Simulation summary

Q: What does r2SCAN give for tetragonal Np1 P1 S4 (I4$_{1}$/acd)?
A: The energy above the ground-state hull is 0.0 meV atom⁻¹, the atomisation energy per atom is 4.42 eV atom⁻¹, the density is 4.53 g cm⁻³ and the formation energy E$_{f}$ calculated with spin–orbit coupling (SOC) is -1.121 eV atom⁻¹.

Q: What does r2SCAN+U give for rhombohedral Fe1 Ni1 O8 P2 (R3)?
A: The O 2p electron count per atom (filled states) is 5.0 and the occupied O 2p band centre relative to the VBM is -2.99 eV.

Task: estimate the HSE06 result for orthorhombic In1 Na1 S1 Se1 (I2$_{1}$2$_{1}$2$_{1}$).
Answer: calculated lowest direct bandgap 2.67 eV and calculated E$_{g}$ (with SOC) 2.65 eV

Q: What does r2SCAN+rVV10 give for Li4HgSb2 (R-3m)?
A: The energy above the ground-state hull is 68 meV atom⁻¹, the atomisation energy per atom is 2.33 eV atom⁻¹, the density is 4.38 g cm⁻³ and the formation energy E$_{f}$ calculated with spin–orbit coupling (SOC) is -0.501 eV atom⁻¹.

Q: What does r2SCAN give for orthorhombic Al4 La1 Ni2 Y1 (Amm2)?
A: The Ni 3d electron count per atom (filled states) is 8.9, the occupied Ni 3d band centre relative to E$_{F}$ is -2.14 eV, the Al 3p electron count per atom (filled states) is 2.3 and the occupied Al 3p band centre relative to E$_{F}$ is -2.81 eV.

Task: estimate the r2SCAN+rVV10 result for triclinic Au1 F12 Sb2 Xe2 (P$\bar{1}$).
Answer: AFM–PM transition temperature T$_{N}$ 1.6 K, mean-field critical temperature 4.2 K, θ$_{CW}$ -4.2 K, energy width of the spin-wave spectrum 2.2 meV and highest magnon speed 1.5 km/s

Q: What does r2SCAN give for orthorhombic Gd1 Ge1 Sn1 (Cmcm)?
A: The shortest Ge–Ge distance is 2.60 Å, the shortest Sn–Sn distance is 2.95 Å and the minimum gadolinium–germanium bond distance d$_{min}$ is 3.05 Å.

Q: What does r2SCAN+rVV10 shifted to the HSE06 gap give for monoclinic C$_{8}$H$_{13}$ClN$_{4}$O$_{3}$ (C2)?
A: The static index of refraction (electronic only) is 1.66, the optical permittivity ε$_{opt}$ is 2.76, the optical constant n at 589 nm is 1.68, the Δn (long-wavelength limit) is 0.200, the 589 nm birefringence is 0.213 and the constringence is 47.

Task: estimate the r2SCAN+rVV10 result for C5H8BrIN2OS (P-1).
Answer: K/μ 2.17, v$_{l}$ 2.96 km/s, speed of sound (transverse waves) 1.58 km/s, Debye-averaged speed of sound 1.76 km/s, Debye temp. 225 K and minimum phonon thermal conductivity 0.62 W m⁻¹ K⁻¹

Task: estimate the r2SCAN result for LiErW2O8 (P2/c).
Answer: m$_{h}$* along b 2.5 m0, m$_{h}$* at 10° from [10$\bar{1}$] 3.0 m0 and hole eff. mass (29° from bc-plane normal) 8.8 m0

Task: estimate the r2SCAN result for Nb12Ga3Si (Pmmm).
Answer: calculated band gap 0.00 eV

Q: What does r2SCAN+rVV10 give for orthorhombic Ba1 Mn1 Se3 Zn1 (Cmcm)?
A: The electric field gradient V$_{zz}$ at Ba is -0.83 ×10²¹ V/m², the Ba quadrupolar asymmetry parameter η$_{Q}$ is 0.66, the magnitude of C$_{Q}$(Ba) is 4.74 MHz, the highest nuclear quadrupole resonance frequency of barium is 2.53 MHz, the electric field gradient V$_{zz}$ at Zn is -2.61 ×10²¹ V/m² and the Zn quadrupolar asymmetry parameter η$_{Q}$ is 0.53.